DFT results

Q: What does GGA-PBEsol give for SrNiAgGa intermetallic (R3m, No. 160)?
A: The enthalpy of formation is -0.26 eV atom⁻¹.

Q: What does r2SCAN+SOC give for ZrPt$_{8}$ intermetallic (I4/mmm, No. 139)?
A: The enthalpy of formation is -0.51 eV atom⁻¹.

Task: estimate the MACE-MPA-0 (machine-learned potential) result for the barium copper silver oxide BaCuAgO$_{2}$ (C2/c, No. 15).
Answer: enthalpy of formation -1.34 eV atom⁻¹

Task: estimate the GGA-PBEsol result for the strontium hafnium aluminum oxide Sr$_{2}$HfAlO$_{6}$ (Fm-3m, No. 225).
Answer: enthalpy of formation -3.05 eV atom⁻¹

Q: What does vdW-DF3-opt2 give for Ga$_{4}$AlP$_{3}$As$_{2}$ (Imm2, No. 44) (remark: doubtful: it includes the strain energy of another functional's geometry)?
A: The enthalpy of formation is -0.42 eV atom⁻¹.

Task: estimate the PET-MAD-S 1.6 (machine-learned potential) result for the beryllium copper indium sulfide Be$_{2}$CuInS$_{4}$ (I-42m, No. 121).
Answer: enthalpy of formation -0.92 eV atom⁻¹

Task: estimate the r²SCAN result for Hf$_{2}$Ru intermetallic (P-3m1, No. 164).
Answer: enthalpy of formation -0.34 eV atom⁻¹

Task: estimate the r²SCAN result for Pb3Zr2TiO9 (P3m1).
Answer: enthalpy of formation -2.65 eV atom⁻¹

Task: estimate the mBEEF result for P$_{2}$Te$_{5}$ (C2/m, No. 12) (remark: doubtful: it includes the strain energy of another functional's geometry).
Answer: enthalpy of formation 0.18 eV atom⁻¹

Task: estimate the PBEsol+D3 result for Ag$_{2}$SiS$_{3}$ (Cc, No. 9).
Answer: enthalpy of formation -0.44 eV atom⁻¹

Task: estimate the PET-MAD-S 1.6 (machine-learned potential) result for Pb$_{2}$Zn$_{3}$S$_{3}$Te$_{2}$ (R3m, No. 160).
Answer: enthalpy of formation -0.57 eV atom⁻¹

Q: What does AM05 give for the magnesium mercury telluride MgHgTe$_{2}$ (I-42d, No. 122)?
A: The enthalpy of formation is -0.47 eV atom⁻¹.